First-principles data

Crystal, Space group, Case, Theory, Result
SrCaRh₂Ge₂, No. 99, -, DFT (PBEsol), ρλ perpendicular to the c-axis 16.74 10⁻¹⁶ Ω m²; ρ_0 × λ (∥ c) 15.25 10⁻¹⁶ Ω m²; Voigt-Reuss-Hill Poisson ratio ν_VRH 0.224; longitudinal sound velocity v_l (polycrystalline) 3.985 km s⁻¹; S-wave velocity of the polycrystalline material 2.376 km s⁻¹; Debye temperature Θ_D from the average sound velocity 283.0 K
Ag, -, +0.8% strain applied along the [111] axis, AM05, ρλ perpendicular to the c-axis 8.392 10⁻¹⁶ Ω m²; ρ_0 × λ (∥ c) 8.451 10⁻¹⁶ Ω m²; energy difference ΔE with respect to the unstrained lattice 0.391 meV/atom; applied uniaxial stress (σ > 0 for tension) 1.186 GPa
Ti4InAl, P-6m2, -, DFT (PBEsol), ρλ perpendicular to the c-axis 17.29 10⁻¹⁶ Ω m²; ρ_0 × λ (∥ c) 9.753 10⁻¹⁶ Ω m²; Voigt-Reuss-Hill Poisson ratio ν_VRH 0.286; longitudinal sound velocity v_l (polycrystalline) 6.041 km s⁻¹; S-wave velocity of the polycrystalline material 3.309 km s⁻¹; Debye temperature Θ_D from the average sound velocity 427.0 K
HfTiSn, No. 107, -, DFT (r2SCAN), ρλ perpendicular to the c-axis 37.67 10⁻¹⁶ Ω m²; ρ_0 × λ (∥ c) 16.73 10⁻¹⁶ Ω m²
IrRh3, I4/mmm, -, DFT (PBEsol), ρλ perpendicular to the c-axis 3.971 10⁻¹⁶ Ω m²; ρ_0 × λ (∥ c) 4.292 10⁻¹⁶ Ω m²
LiZrSe₂, No. 164, -, DFT (r2SCAN), ρλ perpendicular to the c-axis 12.54 10⁻¹⁶ Ω m²; ρ_0 × λ (∥ c) 94.79 10⁻¹⁶ Ω m²
TiHfC₂, No. 166, -, DFT (PBEsol), ρλ perpendicular to the c-axis 27.12 10⁻¹⁶ Ω m²; ρ_0 × λ (∥ c) 22.09 10⁻¹⁶ Ω m²
Sc₃Ir₂In, No. 123, -, DFT (PBEsol), ρλ perpendicular to the c-axis 24.01 10⁻¹⁶ Ω m²; ρ_0 × λ (∥ c) 11.91 10⁻¹⁶ Ω m²; Voigt-Reuss-Hill Poisson ratio ν_VRH 0.295; longitudinal sound velocity v_l (polycrystalline) 4.285 km s⁻¹; S-wave velocity of the polycrystalline material 2.312 km s⁻¹; Debye temperature Θ_D from the average sound velocity 292.4 K
Ni2SnSb, P-6m2, -, DFT (PBEsol), ρλ perpendicular to the c-axis 7.821 10⁻¹⁶ Ω m²; ρ_0 × λ (∥ c) 15.93 10⁻¹⁶ Ω m²
LaRhNiP₂, No. 119, -, DFT (PBEsol), ρλ perpendicular to the c-axis 16.39 10⁻¹⁶ Ω m²; ρ_0 × λ (∥ c) 9.393 10⁻¹⁶ Ω m²; Voigt-Reuss-Hill Poisson ratio ν_VRH 0.298; longitudinal sound velocity v_l (polycrystalline) 5.512 km s⁻¹; S-wave velocity of the polycrystalline material 2.955 km s⁻¹; Debye temperature Θ_D from the average sound velocity 392.4 K
YAu₅, No. 191, -, DFT (PBEsol), ρλ perpendicular to the c-axis 23.15 10⁻¹⁶ Ω m²; ρ_0 × λ (∥ c) 8.748 10⁻¹⁶ Ω m²; Voigt-Reuss-Hill Poisson ratio ν_VRH 0.377; longitudinal sound velocity v_l (polycrystalline) 3.564 km s⁻¹; S-wave velocity of the polycrystalline material 1.582 km s⁻¹; Debye temperature Θ_D from the average sound velocity 196.5 K
Hf2Cd, I4/mmm, on the lattice of Hf2Sb, DFT (PBEsol), ρλ perpendicular to the c-axis 10.10 10⁻¹⁶ Ω m²; ρ_0 × λ (∥ c) 15.03 10⁻¹⁶ Ω m²
Pt₂Ni₂GeSi, No. 99, -, DFT (PBEsol), ρλ perpendicular to the c-axis 26.42 10⁻¹⁶ Ω m²; ρ_0 × λ (∥ c) 35.78 10⁻¹⁶ Ω m²; Voigt-Reuss-Hill Poisson ratio ν_VRH 0.374; longitudinal sound velocity v_l (polycrystalline) 4.826 km s⁻¹; S-wave velocity of the polycrystalline material 2.167 km s⁻¹; Debye temperature Θ_D from the average sound velocity 309.7 K
La₂AgAu, No. 160, -, DFT (r2SCAN), ρλ perpendicular to the c-axis 15.20 10⁻¹⁶ Ω m²; ρ_0 × λ (∥ c) 22.28 10⁻¹⁶ Ω m²
BaAuSi, No. 187, -, DFT (PBEsol), ρλ perpendicular to the c-axis 11.78 10⁻¹⁶ Ω m²; ρ_0 × λ (∥ c) 59.23 10⁻¹⁶ Ω m²
WTiSi₂, No. 99, same cell size and shape as WMoSi₂, DFT (PBEsol), ρλ perpendicular to the c-axis 8.452 10⁻¹⁶ Ω m²; ρ_0 × λ (∥ c) 22.40 10⁻¹⁶ Ω m²